First-principles data

| compound | system | theory | remark | ΔE_removal at the most favorable site found, with any ligands drawn from the surface [eV] |
|---|---|---|---|---|
| initially bare Ir(100), after adsorbing 10.2 Cl per nm² | removal of one surface atom as IrCl3(g), 1.18 nm² cell | r2SCAN+rVV10 | not checked against measurements; an upper bound | 4.57 |